Computed values

| Formula | System | Theory | Remark | Lowest-formation-energy charge state across the whole amorphous InGaZnO₄ band gap [e] |
|---|---|---|---|---|
| O vacancy with added F near the amorphous SiO₂/amorphous InGaZnO₄ interface (model 2) | d_int = 5.7 Å (in a-SiO₂, from interface #2) | TASK | one site in one model; shallow levels aren't counted | 1 |
| Si replacing Ga near the interface of an amorphous Al₂O₃ layer on amorphous InGaZnO₄ | d_int = 2.1 Å (in a-InGaZnO₄, from interface #1) | DFT-r2SCAN | one site in one model; shallow levels aren't counted | 1 |
| oxygen vacancy (V_O) close to the interface between amorphous HfO₂ and amorphous InGaZnO₄ | distance to interface 1 = 5.7 Å, in a-HfO₂, Hf coordination number 3 | TASK | one site in one model; shallow levels aren't counted; a lower structure may be missing | 2 |